Computed values

formula, symmetry, case, method, remark, result, observed
orthorhombic ruthenium diboride, -, "gallium substituting for boron, 25% Ga", DFT (r2SCAN), -, density of states within about 0.4 eV of the Fermi level 0.277 states/eV per atom, -
LiScI4, C2/m, -, HSE06+D3, doubtful, hole mass (harmonic mean over directions) 0.935 m_e, -
IrPTe, Pmn21, "(010) surface, 9.8 Å film", DFT (r2SCAN), -, work function 4.9 eV, -
GaIn5P2Sb4, Cm, -, hybrid DFT (HSE06), -, density of states within about 0.4 eV of the Fermi level 0.037 states/eV per atom, -
RbScTe2, P63/mmc, "(11-20) surface, 8.5 Å film", GAM, -, ionization potential 4.1 eV, -
Sn2Pb3Se2Te3 (100) surface, C2/m, 12.7 Å film, DFT (PBEsol), -, electron affinity 4.1 eV, -
Ir5TiMg2B2, P4/mbm, "silver substituting for iridium (4-fold site), 1 in 20", BEEF-vdW, doubtful: it includes the strain energy of another functional's geometry, substitution energy 2.4 eV, -
lead metastannate (100) surface, C2/m, 6.3 Å film, DFT-LDA, -, ionization potential 7.0 eV, -
In2La6C, Fm-3m, -, DFT (PBEsol), -, density of states within about 0.4 eV of the Fermi level 0.991 states/eV per atom, -
cubic gadolinium oxide, -, "rhodium substituting for gadolinium (site 1 of 2), 1 in 16", DFT (PBEsol), -, net spin moment of the cell 105 μB; largest spin moment on one atom 6.847 μB, -
GaAgMg2Se4, I-42m, "platinum substituting for silver, 1 in 8", DFT (r2SCAN), -, calculated widest gap near the Fermi level 0.734 eV; calculated gap between filled and empty levels 0.734 eV, -
Zn4S3Se, Cm, -, hybrid DFT (HSE06), -, median energy of the optical transitions 7.263 eV, -
Pd14NbSc, P4/mmm, "neutral palladium-site vacancy (site 4 of 5), 32-atom cell, from the pure elements", hybrid DFT (HSE06), doubtful: it includes the strain energy of another functional's geometry, formation energy 1.5 eV, -
Zn2IrSr, R-3m, -, DFT (r2SCAN), -, volume 22 Å³/atom, -
silver aluminum sulfide, P3m1, "selenium substituting for sulfur (4-fold site), 5.56% Se", hybrid DFT (HSE06), -, calculated widest gap near the Fermi level 2.736 eV; calculated gap between filled and empty levels 2.736 eV, "undoped AgAlS2 (chalcopyrite, I-42d): band gap = 3.13 eV"
CuPdPtHf, I-4m2, -, SOGGA, -, density of states within about 0.2 eV of the Fermi level 0.365 states/eV per atom; mean Fermi velocity 5.524 10⁵ m/s, -
YHSe2, P2_1/m, "ultrathin sheet, 1 layer", r²SCAN+rVV10, -, ionization potential 6.3 eV, -
CuCo (0001) surface, R-3m, 16.4 Å film, DFT (PBEsol), -, work function 5.1 eV, -
A15 AlMo3, -, "ruthenium substituting for molybdenum, 1 in 24", DFT (PBEsol), -, substitution energy 0.2 eV, -
orthorhombic NiGe, Pnma, "(110) surface, 5.8 Å film", BEEF-vdW, -, density of states within about 0.2 eV of the Fermi level 0.544 states/eV per atom, -
MoWFe6Si4, I4/mmm, -, GAM, -, formation energy -0.5 eV/atom, -
AuV4AsN2, P-6m2, -, DFT (r2SCAN), -, density of states within about 0.2 eV of the Fermi level 0.765 states/eV per atom, -
Sn2Hg2Ag4Se7S, Pm, -, SevenNet-0 (machine-learned potential), -, formation energy -0.3 eV/atom, -
Zn5S4Te (100) surface, I-4, 13.0 Å film, HISS, doubtful: it includes the strain energy of another functional's geometry, surface energy 1.0 J/m2, -
Sn3NiPd2Sc3, P-62m, "neutral tin-on-palladium antisite, 27-atom cell", DFT (r2SCAN), -, density of states within about 0.4 eV of the Fermi level 0.445 states/eV per atom, -
ScB4 (100) surface, P4/mbm, 13.8 Å film, hybrid DFT (HSE06), -, density of states within about 0.2 eV of the Fermi level 0.142 states/eV per atom, -
Fe2Pd8Sb, C2/m, -, HSE03, -, density of states within about 0.4 eV of the Fermi level 0.424 states/eV per atom; spin polarisation near the Fermi level -38.71 %; largest spin moment on one atom 3.748 μB, -
laurionite-type HPbOI (010) surface, -, 4.2 Å film, hybrid DFT (HSE06), -, surface energy 0.1 J/m2, -
NiRh3, I4/mmm, -, optPBE-vdW, -, magnetic moment 0.1 μB/atom, -
Ti2SiMoC4, P3m1, -, SG4, -, density of states within about 0.4 eV of the Fermi level 0.302 states/eV per atom, -
TlKRb2Br4, P2/m, "tellurium substituting for bromine (next to 2 K, 3 Rb and 1 Tl), 1 in 16", hybrid DFT (HSE06), -, substitution energy 2.9 eV, -
Ni3CoFe2, P-3m1, -, MACE-MPA-0 (machine-learned potential), without LO-TO splitting, highest zone-center phonon 267 cm-1, -